Computed values

1. V2MoSi in Ama2: TASK near-Fermi-level density of states (DOS, window half-width ≈ 0.2 eV) 0.667 states/eV per atom
2. MoNi7 in P-6m2: SevenNet-l3i5 (machine-learned potential) bulk modulus K 223 GPa
3. CHfMn in P6̄2m: TM atomic volume 11 Å^3/atom
4. BaScSr₄ in Amm2: r2SCAN formation energy 0.2 eV atom⁻¹
5. O₄SiSn in F4̄3m: DSH theoretical bandgap 8.5 eV
6. zinc aluminate spinel, uniaxial strain ∥ [110]: -1%: PET-OMat-S (machine-learned potential) strain energy per atom 0.881 meV per atom, applied uniaxial stress (σ > 0 for tension) -2.882 GPa
7. Al₃CoTa₂ in P6₃/mmc: optB88-vdW (remark: doubtful: it includes the strain energy of another functional's geometry) formation energy -0.4 eV atom⁻¹
8. Cu₂MgS₃SeSn in Cc: SOGGA11 (remark: doubtful: it includes the strain energy of another functional's geometry) formation energy -0.5 eV atom⁻¹